Within DFT (LDA), NbAu5 (Cmmm) (+2% biaxial strain in the (001) plane, other dimensions held) is found to have a N(E) within ~0.2 eV of E_F of 0.882 states/eV per atom.
GaIn3N2Sb2 (Pm) (under uniaxial strain of -1.2% in the [001] direction) was studied in DFT-r2SCAN (remark: doubtful: the average over energy may be far from the value at the Fermi level itself, and can even change the other way), where its N(E) within ~0.2 eV of E_F equals 0.263 states/eV per atom.
Within vdW-DF-C09, Sc2PtCu2 (I4/mmm) (-0.8% uniaxial strain along [110]) is found to have a N(E) within ~0.2 eV of E_F of 0.390 states/eV per atom.
Pt8Ag (I4/mmm) was studied in optPBE-vdW, where its N(E) within ~0.2 eV of E_F equals 1.253 states/eV per atom.
TiWNi2Si4 (P2/m) was studied in mBEEF, where its N(E) within ~0.2 eV of E_F equals 0.422 states/eV per atom.
Within DFT-PBEsol, Au2AgSn (R3m) (lattice parameters set to Au2CuSn values) is found to have a N(E) within ~0.2 eV of E_F of 0.297 states/eV per atom and an avg. Fermi velocity v_F of 10.96 10⁵ m/s.
Within DFT-PBEsol, Zr2TaC2 (C2/c) is found to have a N(E) within ~0.2 eV of E_F of 0.401 states/eV per atom, a Voigt–Reuss–Hill shear modulus of 130.0 GPa, a Hill-averaged Young's modulus of 318.4 GPa, a Poisson's ratio (Voigt–Reuss–Hill average) of 0.225, a polycrystalline longitudinal elastic wave velocity v_l of 6.407 km s⁻¹ and a transverse wave speed c_T in a polycrystalline solid of 3.819 km s⁻¹.
Ni5CuAl4 (P4/mmm) was studied in DFT-r2SCAN, where its N(E) within ~0.2 eV of E_F equals 0.443 states/eV per atom.
Pd3Ag2 (P4/mmm) (biaxial ε_∥ = +2%, (001) plane) was studied in HSEsol (remark: doubtful), where its N(E) within ~0.2 eV of E_F equals 0.485 states/eV per atom and its strain energy equals 4.889 meV per atom.
MoPt4Ni4 (I4/mmm) was studied in DFT-HSE06, where its N(E) within ~0.2 eV of E_F equals 0.611 states/eV per atom.
Within DFT-HSE06, InGaAs2 (R-3m) is found to have a N(E) within ~0.2 eV of E_F of 0.464 states/eV per atom and an avg. Fermi velocity v_F of 8.514 10⁵ m/s.
Li2RhGa (F-43m) (-1.2% biaxial strain in the (001) plane) was studied in HSE12s, where its N(E) within ~0.2 eV of E_F equals 0.274 states/eV per atom, its avg. Fermi velocity v_F equals 9.332 10⁵ m/s, its strain energy equals 0.091 meV per atom and its average in-plane stress (tensile positive) equals -0.411 GPa.
Within AM05, Ca3RhCu (P21/m) (biaxial ε_∥ = +0.8%, (100) plane) (remark: doubtful) is found to have a N(E) within ~0.2 eV of E_F of 0.358 states/eV per atom.
Within r²SCAN+rVV10, HfWSe4 (P2/m) (biaxial ε_∥ = +2.25%, (001) plane) is found to have a N(E) within ~0.2 eV of E_F of 0.578 states/eV per atom, a strain energy of 10.29 meV per atom and an average in-plane stress (tensile positive) of 3.113 GPa.
Fe3Zn (Fm-3m) was studied in PBEsol+SOC, where its N(E) within ~0.2 eV of E_F equals 1.014 states/eV per atom, its max. atomic spin moment m_s equals 2.306 μB and its maximum absolute m_orb over all atomic sites equals 0.073 μB.
TaSnSe2 (P63/mmc) was studied in r²SCAN+SOC, where its N(E) within ~0.2 eV of E_F equals 0.351 states/eV per atom.
K2TiN2 (P-3m1) (-2.4% biaxial strain in the (0001) plane) was studied in rev-vdW-DF2, where its N(E) within ~0.2 eV of E_F equals 0.428 states/eV per atom, its strain energy equals 12.10 meV per atom and its average in-plane stress (tensile positive) equals -4.764 GPa.
Within DFT-HSE06, niobium (Im-3m) (biaxial ε_∥ = -1.6%, (110) plane) is found to have a N(E) within ~0.2 eV of E_F of 1.253 states/eV per atom, an avg. Fermi velocity v_F of 6.636 10⁵ m/s, a strain energy of 3.118 meV per atom and an average in-plane stress (tensile positive) of -1.834 GPa.
TiNbZn4 (F-43m) (biaxial ε_∥ = -4.5%, (001) plane) was studied in OFR2, where its N(E) within ~0.2 eV of E_F equals 0.944 states/eV per atom.
Within vdW-DF-C09, WPd7 (I4/mmm) is found to have a N(E) within ~0.2 eV of E_F of 0.736 states/eV per atom.
Within OFR2, Hf2Al (I4/mmm) is found to have a N(E) within ~0.2 eV of E_F of 0.399 states/eV per atom and an avg. Fermi velocity v_F of 5.620 10⁵ m/s.
Ga4BN4As (R3m) (external pressure of 2 GPa) was studied in DFT (LDA), where its N(E) within ~0.2 eV of E_F equals 0.124 states/eV per atom.
In the lab, Mn3Ge (D0_19, P63/mmc) shows an ordered moment of 2.4 μB (for Mn, 77 K, composition Mn3.4Ge). Mn3Ge (Pm-3m) was studied in DFT (LDA), where its N(E) within ~0.2 eV of E_F equals 1.142 states/eV per atom, its avg. Fermi velocity v_F equals 2.007 10⁵ m/s, its near-E_F spin polarization equals 63.40 %, its max. atomic spin moment m_s equals 1.497 μB, its Voigt–Reuss–Hill shear modulus equals 77.05 GPa and its Hill-averaged Young's modulus equals 208.2 GPa.
Ti4SnC2Se (P-6m2) (external pressure of 20 GPa) was studied in rev-vdW-DF2, where its N(E) within ~0.2 eV of E_F equals 0.391 states/eV per atom.
Within BLYP, Ag3AlS4 (I-42m) (lattice parameters set to Cu3AlS4 values) is found to have a N(E) within ~0.2 eV of E_F of 0.588 states/eV per atom.
Within DFT-r2SCAN, LaIrSbO6 (P312) (biaxial ε_∥ = -3%, (0001) plane) is found to have a N(E) within ~0.2 eV of E_F of 0.538 states/eV per atom, a near-E_F spin polarization of -99.44 %, a max. atomic spin moment m_s of 0.643 μB, a strain energy of 21.60 meV per atom and an average in-plane stress (tensile positive) of -7.910 GPa.
Within DFT-r2SCAN, CoCuInSb (P2/m) (lattice parameters set to CoAuInSb values) is found to have a N(E) within ~0.2 eV of E_F of 0.609 states/eV per atom.
Within DFT (LDA), SnMoSe4 (C2/m) is found to have a N(E) within ~0.2 eV of E_F of 0.628 states/eV per atom.
PbAg2AlSe4 (I222) was studied in DFT (LDA), where its N(E) within ~0.2 eV of E_F equals 0.294 states/eV per atom.
V5MnSi2 (P-4m2) (under uniaxial strain of -0.75% in the [001] direction) was studied in DFT-PBEsol, where its N(E) within ~0.2 eV of E_F equals 0.702 states/eV per atom, its strain energy equals 0.923 meV per atom and its σ_uniaxial (tensile > 0) equals -3.152 GPa.
Within BEEF-vdW, HfFeAl5 (P4/mmm) (external pressure of 5 GPa) is found to have a N(E) within ~0.2 eV of E_F of 0.391 states/eV per atom.
Within DFT (LDA), Ta2Zn (Fmmm) (under uniaxial strain of +2% in the [010] direction) is found to have a N(E) within ~0.2 eV of E_F of 0.810 states/eV per atom and an avg. Fermi velocity v_F of 4.440 10⁵ m/s.